Simulation summary

Compound & Space group & System & Functional & Remark & Result \\
\hline
slaked lime (Ca(OH)$_{2}$) & P$\bar{3}$m1 & - & HSE06 & - & calculated VBM–CBM gap 6.04 eV \\
AgZn2AlS4 & I-4 & - & r2SCAN & - & ρ$_{calc}$ 4.01 g cm⁻³; energy relative to competing phases 24 meV/atom; energy of cohesion 3.58 eV/atom \\
Mg$_{5}$VO$_{6}$ & C2/m & - & r2SCAN & - & maximum local magnetic moment 2.15 μB; E(lowest non-FM order) − E(FM) -179 meV per magnetic atom \\
ordered GeSe$_{0.5}$S$_{0.5}$ & Pmc2$_{1}$ & - & r²SCAN+D4 & - & bulk modulus B$_{0}$ 27 GPa \\
V$_{5}$Al$_{2}$C$_{3}$(01$\bar{1}$2) slab & R$\bar{3}$m & - & r2SCAN & - & specific surface energy 2.24 J/m^2 \\
Cu$_{3}$Ga$_{3}$Te$_{4}$Se$_{2}$(11$\bar{1}$) slab & C2 & - & r²SCAN+rVV10 & - & specific surface energy 0.50 J/m^2 \\
Zn4CoO5 & P3m1 & - & r²SCAN+U & without scattering by spins & lattice thermal conductivity along the a axis at room temperature from the Boltzmann transport equation with r2SCAN+U 41.33 W/mK; r2SCAN+U phonon thermal conductivity in the b direction at room temperature from the Boltzmann transport equation 41.33 W/mK; κ$_{ph}$ ∥ c (300 K, BTE, r2SCAN with Hubbard U) 36.33 W/mK; lattice thermal conductivity along the most conductive direction at room temperature (BTE, r2SCAN+U) 41.33 W/mK; r2SCAN+U BTE mean phonon thermal conductivity at room temperature neglecting phonon-isotope scattering 43.53 W/mK \\
alpha-zirconium(IV) sulfate & - & - & r2SCAN & - & r2SCAN electronic dielectric constant 3.28 \\
CdAsP(011) slab & I2$_{1}$2$_{1}$2$_{1}$ & - & r2SCAN & - & specific surface energy 0.70 J/m^2 \\
stannite CuZn2GaSe4 & I-42m & - & r²SCAN+rVV10 & - & ρ$_{calc}$ 5.48 g cm⁻³; energy relative to competing phases 4 meV/atom; energy of cohesion 3.36 eV/atom \\
chalcopyrite cadmium silicon phosphide & - & - & HSE06 & - & V/N 21.2 Å3/atom \\
chalcopyrite AgAlSe2 & I-42d & (101) surface & r²SCAN+rVV10 & - & specific surface energy 0.54 J/m^2 \\